Computed values

| compound | case | method | remark | ground-state QTAIM charge of Ru [e] | net Bader charge of the core-ionized ruthenium atom, core-hole charge included [e] |
|---|---|---|---|---|---|
| adsorbate-free Ru(0001) | surface Ru atom (bonded to H and 9 Ru; level with the adsorbate-free surface's top heavy atom) beside intact adsorbed AlEt3, adsorbed at a surface density of 0.99 × 10¹⁴ per cm² | r2SCAN on r2SCAN+rVV10 geometries | partly dissociated, with a bond stretched by over 18% | 0.00 | -0.27 |